Calculated properties

HSE06 ΔSCF on r2SCAN geometries gives a nearest-neighbor C_O–N_O pair in low quartz (silicon(IV) oxide) (charge +1, atom: N with 1 C at 1.33 Å and 2 Si at 1.84 to 1.89 Å, part of the defect) (remark: such values missed their lab check) a N 1s core-level shift with respect to N_O in the -1 charge state of 7.14 eV.